| Formula | Case | Theory | Remark | Result |
|---|---|---|---|---|
| Si-N cleavage reaction in the SiN_x wet etch by aqueous H3PO4 (model cluster Si(NH2)3-NH2) | 1 extra explicit H2O, 1 M etchant, associative mechanism | B3LYP-D4/C-PCM | this method missed its lab check; ωB97M-V's Si-N barriers are far below those from measured etch rates | Gibbs free energy increase at 25 °C between the two points that define the ωB97M-V barrier 34.6 kJ/mol |
| zinc blende Si0.5Ge0.5 | B–Sb complex (B_Ge–Sb_Si), an ordered alloy, charge 0, C3v symmetry, local vibrational mode: the highest of 3, 2-fold degenerate | RPBE at r2SCAN's lattice | - | harmonic mode frequency ω (64-site supercell, Brillouin zone sampled at one point) 643 1/cm |